Computed values

r2SCAN gives Cu2O(SeO3) in P21/c a formation energy relative to the convex hull of 0.0 meV per atom, an energy of cohesion of 3.89 eV atom⁻¹ and a mass density of 5.08 g/cc.